DFT results

Ir$_{7}$Zn (Fm$\bar{3}$m, no. 225) by r²SCAN → aggregate compressional wave velocity V$_{P}$ 5.322 km/s, transverse elastic wave velocity in the polycrystal 2.995 km/s, elastic Debye temperature θ$_{D}$ 410.5 K
Sr$_{2}$PtCoSi$_{2}$ (P$\bar{4}$m2, no. 115) by PBEsol → enthalpy of formation -0.64 eV/atom
UFe2Si2 (I4/mmm), +1.5% biaxial strain in the (001) plane by SevenNet-l3i5 (machine-learned potential) → lowest q = 0 optical phonon frequency ν$_{opt}$ (minus sign if imaginary) 91.93 cm^-1
NbW$_{5}$Mo (Fmm2, no. 42), biaxially strained by +2.25% in the (001) plane, cell otherwise fixed by PBEsol → theoretical VBM–CBM gap 0.00 eV
MoOBr$_{4}$ (I4, no. 79) by B3PW91 → theoretical VBM–CBM gap 1.57 eV
Y2Pt4ZnGa3 (P-4m2), -1.2% uniaxial strain along [110] by mBEEF → V/N 17.8 Å3/atom
GaBiSe2 (C2/c) by MACE-MPA-0 (machine-learned potential) → bulk modulus B$_{0}$ 57 GPa
CsLiOsO4 (I-4) by BLYP → elastic modulus C$_{33}$ 30.20 GPa, elastic modulus C$_{44}$ 4.77 GPa, Voigt-Reuss-Hill Poisson ratio ν$_{VRH}$ 0.299, aggregate compressional wave velocity V$_{P}$ 2.450 km/s, transverse elastic wave velocity in the polycrystal 1.311 km/s, elastic Debye temperature θ$_{D}$ 152.6 K
ordered PbS$_{0.4}$Se$_{0.2}$Te$_{0.4}$ (I4mm, no. 107), biaxially strained by +2.4% in the (110) plane, cell otherwise fixed by r²SCAN → ⟨d$_{NN}$⟩ 2.936 Å, min. Se–1NN distance 2.848 Å, maximum first-shell Se–neighbour separation r$_{max}$ 3.204 Å
Ru$_{3}$Rh$_{2}$NiAl$_{2}$ (P4/mmm, no. 123) by PBEsol → V/N 13.0 Å3/atom
Sc$_{8}$Co$_{4}$SnSb$_{3}$ (Cm, no. 8) by PET-OMat-S (machine-learned potential) → lowest q = 0 optical phonon frequency ν$_{opt}$ (minus sign if imaginary) 56.09 cm^-1
CoPd$_{4}$Ni$_{2}$Ag (P4mm, no. 99) by EAM (force field) → elastic modulus C$_{44}$ 71.81 GPa, Voigt-Reuss-Hill Poisson ratio ν$_{VRH}$ 0.361, aggregate compressional wave velocity V$_{P}$ 4.592 km/s, transverse elastic wave velocity in the polycrystal 2.141 km/s, elastic Debye temperature θ$_{D}$ 298.9 K